Calculated properties

With DFT-PBEsol, we obtain for NaLi2Au3C6 in R32 an average electronic part of the relative permittivity of 5.431 and an orientationally averaged refractive index in the long-wavelength limit of 2.330.

Calculations on BaZrNb2O8 in #164 with HLE16 yield an average electronic part of the relative permittivity of 3.349, an orientationally averaged refractive index in the long-wavelength limit of 1.830 and a ne − no of -0.078.

Calculations on LiTa3O8 in P21/c with DFT-PBEsol yield an average electronic part of the relative permittivity of 5.133 and an orientationally averaged refractive index in the long-wavelength limit of 2.266.

With DFT-PBEsol, we obtain for Cs2PtIClBr2 in #6 an average electronic part of the relative permittivity of 3.113 and an orientationally averaged refractive index in the long-wavelength limit of 1.764.

Calculations on Cs2YbBr4 in I4/mmm with DFT-PBEsol yield an average electronic part of the relative permittivity of 2.932, an orientationally averaged refractive index in the long-wavelength limit of 1.712 and a ne − no of -0.008.

Calculations on Cs4HBr3 in Cmmm with SOGGA yield an average electronic part of the relative permittivity of 2.662 and an orientationally averaged refractive index in the long-wavelength limit of 1.631.

Calculations on RbKMgSnTe4 in #23 with DFT-PBEsol (remark: doubtful) yield an average electronic part of the relative permittivity of 7.328 and an orientationally averaged refractive index in the long-wavelength limit of 2.707.

With r2SCAN+D3(BJ), we obtain for ScGa3Al3N7 in #160 an average electronic part of the relative permittivity of 6.393 and an orientationally averaged refractive index in the long-wavelength limit of 2.529.

Calculations on Yb4H4Br3Cl in #107 with DFT-PBEsol (remark: doubtful) yield an average electronic part of the relative permittivity of 7.063 and an orientationally averaged refractive index in the long-wavelength limit of 2.658.

With DFT-PBEsol, we obtain for CaMgAgGaSe4 in I-4 an average electronic part of the relative permittivity of 6.252 and an orientationally averaged refractive index in the long-wavelength limit of 2.500.

With DFT-PBEsol, we obtain for Lu4S5O3 in #8 an average electronic part of the relative permittivity of 6.131 and an orientationally averaged refractive index in the long-wavelength limit of 2.476.

Calculations on Cu2Al2Se2TeS in P1 with DFT-PBEsol (remark: doubtful) yield an average electronic part of the relative permittivity of 8.566 and an orientationally averaged refractive index in the long-wavelength limit of 2.927.